First-principles data

CrFe2Rh [I4/mmm]; RPA@PBEsol (remark: doubtful: it includes the strain energy of another functional's geometry); enthalpy of formation 0.0 eV per atom
Sn2PbS3 [P-3m1, trigonal]; MACE-MPA-0 (machine-learned potential); enthalpy of formation -0.4 eV per atom